First-principles data

With transition-state theory on ωB97M(2)//PBE0-D3(BJ), we obtain for the gas-phase reaction RhCp(C2H4)2 + H2 → RhH(C2H4)2 + CpH (remark: not checked against measurements; the saddle lies below the separated products; far from the other functionals; oxidative addition wasn't searched) a lg(k′/s⁻¹) at 200 °C and 100 Pa coreactant partial pressure, pseudo-first-order of -16.3, a lg(k′/s⁻¹) at 300 °C and 100 Pa coreactant partial pressure, pseudo-first-order of -12.8 and a lg(k′/s⁻¹) at 400 °C and 100 Pa coreactant partial pressure, pseudo-first-order of -10.4. With transition-state theory on ωB97M-V//PBE0-D3(BJ), we obtain for the gas-phase reaction TaBr5 + H2S → TaBr4(SH) + HBr (remark: not checked against measurements; the barrier from the reactants' complex may be much higher) a lg(k′/s⁻¹) at 200 °C and 100 Pa coreactant partial pressure, pseudo-first-order of -1.1, a lg(k′/s⁻¹) at 300 °C and 100 Pa coreactant partial pressure, pseudo-first-order of -0.5 and a lg(k′/s⁻¹) at 400 °C and 100 Pa coreactant partial pressure, pseudo-first-order of 0.0. With transition-state theory on CCSD(T)//PBE0-D3(BJ), we obtain for the gas-phase reaction Si(nPr)Cl3 + NH3 → SiCl3(NH2) + C3H8 (remark: not checked against measurements; the barrier from the reactants' complex may be much higher) a lg(k′/s⁻¹) at 200 °C and 100 Pa coreactant partial pressure, pseudo-first-order of -21.7, a lg(k′/s⁻¹) at 300 °C and 100 Pa coreactant partial pressure, pseudo-first-order of -17.5 and a lg(k′/s⁻¹) at 400 °C and 100 Pa coreactant partial pressure, pseudo-first-order of -14.5. Calculations on the gas-phase reaction Hf(OtBu)4 + H2S → Hf(OtBu)3(SH) + tBuOH with transition-state theory on ωB97M-V//PBE0-D3(BJ) (remark: not checked against measurements; the saddle lies below the separated products; the barrier from the reactants' complex may be much higher) yield a lg(k′/s⁻¹) at 200 °C and 100 Pa coreactant partial pressure, pseudo-first-order of -1.2, a lg(k′/s⁻¹) at 300 °C and 100 Pa coreactant partial pressure, pseudo-first-order of -1.0 and a lg(k′/s⁻¹) at 400 °C and 100 Pa coreactant partial pressure, pseudo-first-order of -0.9.